Simulation summary

HoTmO₂CN₂ [#156]
functional: r²SCAN
E_form: -2.46 eV per atom

PbFePa2O8 [I-4]
functional: r²SCAN
size of the spin moment per iron atom with spin-orbit interaction included: 3.79 μ_B
total spin magnetic moment with spin-orbit coupling: 4.56 μB per formula unit